Calculated properties

Calculations on gaseous GeOF2 (name: difluorooxogermanium) with binary-encounter-Bethe (BEB) theory on G0W0 levels//ωB97X-D3(BJ) (remark: not checked against measurements) yield a total electron-impact ionization cross section at 200 eV of 5.79 Å², a total electron-impact ionization cross section at 500 eV of 3.72 Å² and a total electron-impact ionization cross section at 1000 eV of 2.34 Å². With binary-encounter-Bethe (BEB) theory on G0W0 levels//ωB97X-D3(BJ), we obtain for gaseous HfF3(OH) (name: trifluoro(hydroxo)hafnium) (remark: not checked against measurements) a total electron-impact ionization cross section at 200 eV of 8.27 Å², a total electron-impact ionization cross section at 500 eV of 5.40 Å² and a total electron-impact ionization cross section at 1000 eV of 3.42 Å². Calculations on gaseous SiF4(NHMe2) (name: (dimethylamine)tetrafluorosilicon) with binary-encounter-Bethe (BEB) theory on G0W0 levels//ωB97X-D3(BJ) (remark: not checked against measurements) yield a total electron-impact ionization cross section at 200 eV of 12.8 Å², a total electron-impact ionization cross section at 500 eV of 8.10 Å² and a total electron-impact ionization cross section at 1000 eV of 5.07 Å². With binary-encounter-Bethe (BEB) theory on G0W0 levels//ωB97X-D3(BJ), we obtain for gaseous O2 (name: oxygen) (remark: not checked against measurements) a total electron-impact ionization cross section at 200 eV of 2.59 Å², a total electron-impact ionization cross section at 500 eV of 1.69 Å² and a total electron-impact ionization cross section at 1000 eV of 1.07 Å². With binary-encounter-Bethe (BEB) theory on G0W0 levels//ωB97X-D3(BJ), we obtain for gaseous CrF4 (name: chromium tetrafluoride) (remark: not checked against measurements) a total electron-impact ionization cross section at 200 eV of 7.35 Å², a total electron-impact ionization cross section at 500 eV of 5.01 Å² and a total electron-impact ionization cross section at 1000 eV of 3.23 Å². With binary-encounter-Bethe (BEB) theory on G0W0 levels//ωB97X-D3(BJ), we obtain for gaseous OsO4 (name: osmium tetroxide) (remark: not checked against measurements) a total electron-impact ionization cross section at 200 eV of 8.76 Å², a total electron-impact ionization cross section at 500 eV of 5.58 Å² and a total electron-impact ionization cross section at 1000 eV of 3.50 Å².